DFT results

| Formula | Symmetry | System | Functional | Remark | Result |
|---|---|---|---|---|---|
| CoHfPtZn | F4̄3m | - | r2SCAN meta-GGA | - | Weiss temperature 320 K |
| Ge₂Sb₂Se₅ | P3̄m1 | - | r2SCAN with spin–orbit coupling | The undoped crystal's own electrons and holes change the coefficient by 10 μV/K or more up to 10²⁰ per cm³ at 300 K, up to 10²⁰ at 600 K and up to 10²⁰ at 900 K, and the second set's often at heavier doping and lower temperature too. Those values, of which some even have their sign reversed, hang on the overlap, and on giving electrons and holes the same relaxation time. r2SCAN can close a real gap. HSE06 gives these bands no gap | Seebeck coefficient S (undoped, DOS scattering, 300 K) -3 uV/K |
| MnP-type cobalt arsenide | - | - | r2SCAN meta-GGA | - | Curie temperature (Tc) 57 K |
| Co₂Ga₄Rh | I4/mmm | - | r2SCAN with spin–orbit coupling | - | magnetocrystalline anisotropy energy per unit volume -0.35 MJ/m³; MCA energy -0.11 meV per magnetic atom |
| CrFeGaRu | Imm2 | - | r2SCAN meta-GGA | - | magnetic moment per atom 0.12 μ_B/atom |
| CaMg₁₄Sn | Amm2 | - | r2SCAN meta-GGA | - | average net Bader charge per Mg atom 0.14 e |
| Bi₅Ir₂O₁₂ | C2/m | - | r2SCAN meta-GGA | - | electronic density of states N(EF) with SO coupling 0.28 per eV per atom |
| Al₂CaO₇Sb₂ | R32 | - | r2SCAN meta-GGA | - | one-dimensional rms displacement of Ca atoms at 298 K 0.094 angstrom; one-dimensional rms displacement of Al atoms at 298 K 0.085 angstrom; one-dimensional rms displacement of Sb atoms at 298 K 0.087 angstrom; one-dimensional rms displacement of O atoms at 298 K 0.106 angstrom |
| Lu₃O₆Sc | R3̄ | Luᵢ, in the growth that favours it most | r2SCAN with HSE06 band edges | - | E_f(q = +1, EF = E_VBM) -0.64 eV |
| AsAuC₂Sc₄ | P6̄m2 | 197Au Mössbauer spectrum | r2SCAN meta-GGA | - | gold quadrupole splitting Δ 2.06 mm/s; Vzz(Au) 19.4 ×10²¹ V/m²; (Vxx − Vyy)/Vzz at the Au site 0.00 |
| BaIr2Ga2 | Fddd | - | r2SCAN meta-GGA | - | Vzz(Ir) 31.1 ×10²¹ V/m²; (Vxx − Vyy)/Vzz at the Ir site 0.06 |
| a-As₁₅Sb₁₉Se₆₆ | - | - | r2SCAN meta-GGA | - | static dielectric constant 15.860 |
| B₂HO₉P₂Rb | P2₁/c | at 300 K | r2SCAN meta-GGA | - | 100 × τ_4ph⁻¹/τ_total⁻¹ for heat-carrying modes 10; percent of lattice heat conduction due to interband phonon tunneling 37 |
| RbAgF3 | I4/mcm | - | r2SCAN meta-GGA | - | absorption cross section per particle volume (C_abs/V) for a small sphere immersed in water, 400 to 700 nm 17 μm²/μm³; absorption cross section per particle volume (C_abs/V) for a small sphere immersed in water, 700 to 1350 nm 51 μm²/μm³ |
| BiScSe₃ | R3m | - | r2SCAN+rVV10 | - | rms vibrational amplitude of bismuth in the c direction at 298 K 0.127 angstrom; 298 K rms displacement ⟨u_⊥c²⟩^(1/2) of bismuth atoms 0.094 angstrom; rms vibrational amplitude of scandium in the c direction at 298 K 0.102 angstrom; 298 K rms displacement ⟨u_⊥c²⟩^(1/2) of scandium atoms 0.091 angstrom; rms vibrational amplitude of selenium in the c direction at 298 K 0.104 angstrom; 298 K rms displacement ⟨u_⊥c²⟩^(1/2) of selenium atoms 0.094 angstrom |
| a-Sb₁₇Te₈₃ | - | - | r2SCAN meta-GGA | - | static dielectric constant 37.674 |
| GaIr₂Zn₃ | C2/c | 193Ir Mössbauer spectrum | r2SCAN meta-GGA | - | iridium quadrupole splitting Δ -5.47 mm/s; Vzz(Ir) -35.4 ×10²¹ V/m²; (Vxx − Vyy)/Vzz at the Ir site 0.07 |
| Zr2IrPt3Si4 | P-4m2 | - | r2SCAN meta-GGA | - | Vzz(Ir) -15.1 ×10²¹ V/m²; (Vxx − Vyy)/Vzz at the Ir site 0.00 |
| AlInSe₃TeZn | P1 | - | r2SCAN+rVV10 | - | one-dimensional rms displacement of Zn atoms at 0 K 0.050 angstrom; one-dimensional rms displacement of In atoms at 0 K 0.042 angstrom; one-dimensional rms displacement of Al atoms at 0 K 0.053 angstrom; one-dimensional rms displacement of Te atoms at 0 K 0.040 angstrom; one-dimensional rms displacement of Se atoms at 0 K 0.045 angstrom |
| Ca₁₃Zn₂ | P1̄ | - | r2SCAN meta-GGA | - | Vzz(Zn) -1.92 ×10²¹ V/m²; (Vxx − Vyy)/Vzz at the Zn site 0.36; absolute value of the nuclear quadrupole coupling constant of zinc 5.66 MHz; highest ν_NQR(Zn) 1.66 MHz |
| F₆GaK₂Li | Fm3̄m | Ni_Li | r2SCAN with HSE06 band edges | further charges may be stable | (0/1-) acceptor level below the conduction band 0.23 eV |
| tetragonal yttrium niobate | - | V_Nb, in the growth that favours it most | r2SCAN with HSE06 band edges | - | E_f(q = +2, EF = E_VBM) 2.33 eV; E_f(q = +1, EF = E_VBM) 3.89 eV; E_f(q = 0, EF = E_VBM) 5.77 eV; E_f(q = -1, EF = E_VBM) 7.84 eV; E_f(q = -2, EF = E_VBM) 10.17 eV |
| Bi₂Te₃/phosphorene van der Waals heterostructure | - | - | HSE06 with a spin-orbit shift | - | calculated bandgap of the bottom layer 1.554 eV; calculated bandgap of the top layer 0.439 eV |
| alpha-tin selenide | Pnma | V_Se | DD-RSH-CAM | further charges may be stable | (2+/0) transition level above the valence band 0.60 eV; (2+/0) transition level below the conduction band 0.37 eV |
| AuCuMn | I4mm | 197Au Mössbauer spectrum | r2SCAN meta-GGA | - | gold quadrupole splitting Δ -1.73 mm/s; Vzz(Au) -16.3 ×10²¹ V/m²; (Vxx − Vyy)/Vzz at the Au site 0.00 |
| BaCuIrO₆ | C2 | - | r2SCAN meta-GGA | - | Vzz(Ir) 28.3 ×10²¹ V/m²; (Vxx − Vyy)/Vzz at the Ir site 0.37; absolute value of the nuclear quadrupole coupling constant of iridium 558 MHz; highest ν_NQR(Ir) 285 MHz |
| In₂Ir₂RhY₃Zn | Amm2 | 193Ir Mössbauer spectrum | r2SCAN meta-GGA | - | iridium quadrupole splitting Δ 4.01 mm/s; Vzz(Ir) 25.9 ×10²¹ V/m²; (Vxx − Vyy)/Vzz at the Ir site 0.15 |
| CaTa in contact with amorphous SiO₂ | - | - | r2SCAN meta-GGA | a learned potential made the glass; the effective work function missed its lab check | unrelaxed Wad 2.450 J m-2 |
| MnS₆Ti₃ | P3̄1c | - | r2SCAN with spin–orbit coupling | - | Mn orbital moment for magnetization along the c axis 0.005 Bohr magnetons; Mn orbital magnetic moment (spin quantization axis along [1 1̄ 0]) 0.009 Bohr magnetons |
| AmBaCrO₆Sr | C2/c | - | r2SCAN+U shifted to the HSE06 gap | - | direct absorption coefficient at 589 nm 17 per μm |
| rhombohedral lithium niobate | R3c | Nbᵢ, in the growth that favours it most | r2SCAN with HSE06 band edges | - | defect formation energy E^f for a mid-gap Fermi level -4.79 eV |
| Ba2Pt2In | C2/c | - | r2SCAN meta-GGA | - | Vzz(Pt) 28.8 ×10²¹ V/m²; (Vxx − Vyy)/Vzz at the Pt site 0.50 |